harmonic transition-state theory on RPBE//rev-vdW-DF2 run on dissociation of adsorbed (CH3)3CNH2 into adsorbed (CH3)3CNH and H on Mo(111) finished: log10 of the rate constant of the forward reaction in s⁻¹ at 200 °C = 2.4, log10 of the rate constant of the forward reaction in s⁻¹ at 300 °C = 4.1, log10 of the rate constant of the forward reaction in s⁻¹ at 400 °C = 5.4, log10 of the backward rate constant in site⁻¹ s⁻¹ at 300 °C and unit coverages = 0.3, log₁₀ of the surface reaction probability per collision from the gas phase at 300 °C = -8.0
harmonic transition-state theory on r²SCAN+rVV10//rev-vdW-DF2 run on CCCC* → CCC* + C* on Ru(10-15) (remark: the same calculation in rev-vdW-DF2 missed its lab check on barriers) finished: log10 of the rate constant of the forward reaction in s⁻¹ at 200 °C = 2.2, log10 of the rate constant of the forward reaction in s⁻¹ at 300 °C = 4.2, log10 of the rate constant of the forward reaction in s⁻¹ at 400 °C = 5.6, log10 of the backward rate constant in site⁻¹ s⁻¹ at 300 °C and unit coverages = 2.4
DFT-r2SCAN run on amorphous In-Ga-Zn oxide (In:Ga:Zn = 3:2:1), H atom (neighbours In at 1.87 Å (which has 4 O), In at 1.89 Å (4 O); nearest O at 2.31 and 2.34 Å) at an O vacancy holding one H (charge -1; as H on metal; the missing O was bonded to 3 In and 1 Ga; nearest metals Ga at 1.6 Å, In at 1.7 Å, In at 2.3 Å, In at 2.5 Å and Ga at 3.7 Å) (remark: such values missed their lab check, which had only other elements; a learned potential made the glass; it may ionize in a larger cell; metals trap two of the electrons, and in HSE06 such forms are almost never as stable as charge +1) finished: nuclear quadrupole coupling constant C_Q of ²H = 0.065 MHz, η_Q = 0.08
DFT-PBEsol run on θ-CuAl2 (I4/mcm), Mg on Al's site (remark: not checked against measurements) finished: P_min, lowest principal value of the elastic dipole tensor P_ij (P > 0 for expansion) = 1.8 eV, intermediate eigenvalue of the elastic dipole tensor (positive for lattice expansion) = 2.2 eV, maximum eigenvalue of the elastic dipole tensor P_ij (positive = expansive) = 3.6 eV
DFT-PBEsol run on N solute at the Σ3 (111)[1-10] STGB in fcc Ir, one solute atom per 0.77 nm² (remark: only its sign in r2SCAN was checked against measurements) finished: Rice-Wang ΔW_sep per solute, most favorable free-surface site on either side of the fracture (< 0 embrittling) = -3.16 eV
ωB97M-V//ωB97X-D3(BJ) run on gas-phase ligand exchange Pt(CH3)2(cod) + Si2H6 → PtH(CH3)(cod) + CH3SiH2SiH3, cod: 1,5-cyclooctadiene (remark: not checked against measurements; part of the path wasn't followed, so the barrier may be higher) finished: enthalpy change at 298 K from the separated reactants to the singlet activated complex of step 1 of 2 = 51.3 kJ mol⁻¹
r²SCAN+rVV10 run on freestanding (111)-oriented ZrO2 thin film 5 cation layers thick, cut from the ferroelectric orthorhombic Pca2_1 phase, polar axis c, at -1.5% biaxial strain, bare (remark: not checked against measurements) finished: film-center polar displacement along the bulk polar direction divided by the bulk polar displacement = 69 %, magnitude of the in-plane relative cation–anion displacement in the middle of the slab = 0.209 Å, out-of-plane cation displacement relative to the anions at the slab centre (towards the positive face) = 0.069 Å
DD-PBE0 run on one added water molecule (whole or as two hydroxyls) in amorphous In-Ga-Zn oxide (In:Ga:Zn = 2:1:3), at a site beside a void where it rests at charge 0 as two hydroxyls, with O bonded to Zn at 2.03 Å, Zn at 2.23 Å, In at 2.27 Å, and O bonded to Ga at 1.89 Å, Zn at 1.99 Å, Zn at 2.20 Å, Fermi level at the conduction band minimum, against water vapour (remark: a learned potential made the glass; not checked against measurements, and a related check on crystals missed; without dispersion; one site in one model; includes a lasting rearrangement of the glass) finished: charged-state formation energy (q = 0) = -1.32 eV
transition-state theory on HSE06-D3(BJ)//r²SCAN+rVV10 run on amorphous TiO2 with 4.1 OH per 100 Å² of surface, TiCl4 adsorbed on a full inhibitor layer of butanethiol (bound by BuSH + OH* → C4H9S* + H2O; 2.7 per nm²), 1.46 nm² cell (remark: not checked against measurements; one patch of a glass that a learned potential made; with estimated vibrations) finished: Arrhenius activation energy E_a,des for desorption of the intact molecule, T = 250 °C = 1.86 eV, log10 k_des (k_des in s⁻¹) for desorption of the intact molecule at 150 °C = -5.0, log10 k_des (k_des in s⁻¹) for desorption of the intact molecule at 250 °C = -0.8, log10 k_des (k_des in s⁻¹) for desorption of the intact molecule at 350 °C = 2.1
r²SCAN-D4//ωB97X-D3(BJ) run on gas-phase electron-impact dissociative ionization e + SnF2(NH2)2 → SnF(NH2)2⁺ + F + 2e (remark: not checked against measurements) finished: thermochemical threshold at 0 K = 12.46 eV
B2GP-PLYP-D3(BJ)//ωB97X-D3(BJ) run on MnS⁻ + S dissociation channel of electron attachment to an isolated MnS2 molecule (remark: not checked against measurements; a ground state's spin is unsure) finished: thermochemical threshold at 0 K = 1.00 eV
ωB97M-V//r²SCAN+rVV10 run on clean GaP(001)-(2×4) in the mixed-dimer model, reaction In(CH3)3(g) → In(CH3)2* + CH3* (dissociative adsorption; In(CH3)2 goes to the P atom and CH3 to the Ga atom) at the two atoms of one dimer (bare Ga and bare P), 2.36 nm² cell (remark: not checked against measurements) finished: E(product) − E(separated reactants) = -1.60 eV
transition-state theory on optB88-vdW//r²SCAN+rVV10 run on amorphous InGaZnO4 with 6.9 OH per nm², reaction SiMe3(NMe2) → SiMe3* + NMe2* (SiMe3(NMe2) = (dimethylamino)trimethylsilane), 1.16 nm² cell, gas at 10 Pa (remark: r2SCAN+rVV10 missed its lab check on sticking probabilities; a lower path may exist; one patch of a glass that a learned potential made; the product can fall back, so it assumes a further step that takes 1 s; the slab has a lower form; with estimated vibrations) finished: log10 of the net rate per site in s⁻¹ at 150 °C, ignoring competing reactions = -1.5, log10 of the net rate per site in s⁻¹ at 250 °C, ignoring competing reactions = -2.0, log10 of the net rate per site in s⁻¹ at 350 °C, ignoring competing reactions = -3.6, log10 of the net rate per site in s⁻¹ at 450 °C, ignoring competing reactions = -5.4
CCSD(T)//ωB97X-D3(BJ) run on the gas-phase dissociative electron attachment e⁻ + C6H5F → Ph + F⁻, parent molecule: fluorobenzene (remark: not checked against measurements) finished: thermochemical threshold at 0 K = 2.06 eV
DFT-PBEsol run on TaSe3 (P2_1/m, #11), r2SCAN structure, axes b < a < c (remark: without dispersion, so weakly bound layers or chains may lie too far apart) finished: ρ×λ figure of merit (constant mean free path, from the isotropic average of the conductivity tensor) = 95.3 ×10⁻¹⁶ Ω m²
DFT-PBEsol run on PtAl2 (Fm-3m), fluorite-type structure, in tension along [100], other stresses relaxed (remark: not checked against measurements; in r2SCAN an instability sets in before the peak) finished: engineering tensile strain at peak stress = 55 %
r²SCAN ΔSCF on r²SCAN+rVV10 geometries run on adsorbate-free Cu (111) facet, O atom (bonded to O, and to 2 Cu of the surface; one of 2 alike) of intact adsorbed O3, coverage 1.14 per nm² (remark: at best metastable, as a reacted form is lower) finished: O 1s core-level binding energy (CLBE, Fermi-level reference, aligned to one measured peak) = 530.72 eV
optB88-vdW//rev-vdW-DF2 run on reaction [RhCl(CO)2]2(g) → 2 Rh(s) + 2 C(s) + 2 CO2(g) + Cl2(g) (remark: this method missed its lab check, putting depositions too far uphill) finished: reaction energy without zero-point or thermal corrections = 0.07 eV, ΔG_rxn (200 °C, each gas at 1 bar) = -0.81 eV, ΔG_rxn (300 °C, each gas at 1 bar) = -0.98 eV, ΔG_rxn (400 °C, each gas at 1 bar) = -1.15 eV
rev-vdW-DF2 run on MoI3/β-Mo2N(001) (mixed Mo/N termination) (remark: this method missed its lab check on binding energies; some starts fell apart, so it may be short-lived) finished: Gibbs adsorption energy within the harmonic approximation at 200 °C and 10 Pa = -4.26 eV, Gibbs adsorption energy within the harmonic approximation at 300 °C and 10 Pa = -3.97 eV, Gibbs adsorption energy within the harmonic approximation at 400 °C and 10 Pa = -3.69 eV
HSE06 on r²SCAN geometries run on Si (Fd-3m) with Te on 3.12% of the Si sites (1.5×10²¹ cm⁻³), periodic array of neutral dopants, at the undoped r2SCAN lattice, no spin-orbit coupling (remark: this method missed its lab check) finished: Fermi energy referenced to the VBM = 1.478 eV
r²SCAN on r²SCAN+rVV10 geometries run on Al-site Mg paired with Al-site Hf at the (21-30) 180° domain boundary in AlN (wurtzite), an IDB* with a kink every 2½ cells, whose step moves those kinks, charge 0, defect at (0.333, 0.667, 0) and (-0.333, 0.333, -0.5) of the non-polar parent's cell, one defect per 82 Å² of wall (remark: not checked against measurements) finished: maximum cumulative energy rise as the domain wall passes the defect, easier direction = 1.120 eV, overall energy barrier for the domain wall to pass the defect, harder direction = 1.236 eV, pristine-wall migration barrier for the same area of wall = 1.027 eV
ωB97M-V/SMD//B3LYP-D4 run on first transition state in the aqueous cleavage of the B-N bond of B(OH)2-NHB(NH2)2 (a cluster model of boron nitride) by water (helped by H3PO4), 3 further explicit waters, etchant at 1 mol/L, associative path; at this point: B-O forms finished: B-N Wiberg bond order (bond to the leaving group) = 0.69, IAO net charge q(B) of the central atom = 0.90 e, IAO-derived partial atomic charge on the N being displaced = -0.72 e, Wiberg bond order (WBO) of the forming boron–oxygen bond = 0.24
r²SCAN+rVV10 on r²SCAN geometries run on bare p(2×2) buckled-dimer (100) surface of silicon modified by adding 0.8 HF per square nanometer, recoil ejection of H from the surface, kick along the outward normal to the H atom, which has 1 H-Si bond to the surface and lies 0.07 Å below the highest atom, 1.18 nm² cell at 0 K (remark: the same calculation in r2SCAN missed its lab check on differences between elements' cohesive energies) finished: single-point removal energy of neutral H with no geometry optimization = 3.48 eV
r²SCAN-D4/SMD//B3LYP-D4 run on Ge-Ge bond cleavage in GeH2(GeH3)-GeH3 (a cluster model of germanium) by NH2O⁻ in aqueous solution, 3 further explicit waters, etchant at 1 mol/L, direct path with no adduct (remark: this method missed its lab check; ωB97M-V's barriers for Ge and SiGe are far above those from measured etch rates) finished: Δ‡G at 25 °C (greatest increase from the reactants or any preceding local minimum) = 111.1 kJ mol⁻¹, log10 of the Eyring rate constant per bond (s⁻¹) at 25 °C and 1 M etchant = -6.7